First-principles data

We ran r²SCAN on Pd$_2$Sc$_3$Si$_4$ (space group C2/m, #12) and found that its bulk modulus B is 125 GPa.
When AlTe$_2$ (space group C2/m, #12) is calculated with r²SCAN+rVV10 (remark: elastically unstable), the C$_{11}$ is 23.2 GPa, the C$_{12}$ is 0.5 GPa, the C$_{13}$ is -1.1 GPa, the C$_{22}$ is 121 GPa, the C$_{23}$ is 12.1 GPa and the C$_{33}$ is 53.9 GPa.